DFT results

Crystal  Symmetry  System  Method  Result
rhombohedral B4C  R-3m  (0001) surface, ending in half a plane of C over 3 B  DFT-r2SCAN  Δz of surface C (positive away from the slab center) -0.33 Å
Ca$_3$Al$_2$P$_4$  C2/c, No. 15  (110) surface, terminated by AlP over Ca  DFT-r2SCAN  Δz of surface Al (positive away from the slab center) -0.41 Å; Δz of surface P (positive away from the slab center) 0.15 Å
SrFeCoGe$_2$  I$\bar{4}$m2, No. 119  (001) surface, terminated by a half layer of Sr over Ge  DFT-r2SCAN  Δz of surface Sr (positive away from the slab center) -0.23 Å
Ba$_3$Ir(CN)$_3$  P6$_3$/m, No. 176  (11$\bar{2}$0) surface, terminated by N (out of BaN) over Ba, N, C, Ba (out of BaN) and BaCN  DFT-r2SCAN  Δz of surface N (positive away from the slab center) -0.01 Å
ordered Sn$_{0.25}$Ge$_{0.75}$O$_2$  Immm, No. 71  (010) surface, terminated by 2 O over SnGe$_3$O$_4$  DFT-r2SCAN  Δz of surface O (positive away from the slab center) 0.04 Å
Ca$_2$Sb$_2$S$_5$  P2$_1$/c, No. 14  (100) surface, terminated by S over Ca  r2SCAN+rVV10  Δz of surface S (positive away from the slab center) -0.05 Å
perovskite SrIrO$_3$  -  (001) surface, terminated by a half layer of Sr$_2$Ir$_2$ over O  DFT-r2SCAN  Δz of surface Ir (positive away from the slab center) -0.46 Å; Δz of surface Sr (positive away from the slab center) -0.07 Å
ZnB2O4  C2/c  (100) surface, ending in B over 2 O  DFT-r2SCAN  Δz of surface B (positive away from the slab center) -0.34 Å
La$_2$IrGa$_{10}$  I4/mmm, No. 139  (101) surface, terminated by Ga over Ga, Ga, Ga and La  DFT-r2SCAN  Δz of surface Ga (positive away from the slab center) -0.14 Å
Cu$_2$HgO$_4$  I4$_1$/amd, No. 141  (001) surface, terminated by a half layer of Hg over 2 O  DFT-r2SCAN  Δz of surface Hg (positive away from the slab center) -0.61 Å
La$_3$SnO$_2$  I4/mmm, No. 139  (001) surface, terminated by a half layer of La over O  DFT-r2SCAN  Δz of surface La (positive away from the slab center) -0.36 Å
CaNi$_5$Si$_2$  Immm, No. 71  (100) surface, terminated by CaNi$_5$Si$_2$ over CaNi$_5$Si$_2$  DFT-r2SCAN  Δz of surface Ca (positive away from the slab center) 0.16 Å; Δz of surface Si (positive away from the slab center) 0.08 Å
Ba2CaWN4  Fddd  (001) surface, ending in Ba over Ca  DFT-r2SCAN  Δz of surface Ba (positive away from the slab center) -0.48 Å
Na$_3$GaS$_3$  P2$_1$/c, No. 14  (10$\bar{2}$) surface, terminated by Na over Na  DFT-r2SCAN  Δz of surface Na (positive away from the slab center) -0.92 Å
Y2IrGe2  C2/m  (20-1) surface, ending in Y over YGe  DFT-r2SCAN  Δz of surface Y (positive away from the slab center) -0.18 Å
tantala  Pmmn, No. 59  (100) surface, terminated by Ta$_2$O$_5$ over Ta$_2$O$_5$  DFT-r2SCAN  Δz of surface Ta (positive away from the slab center) -0.06 Å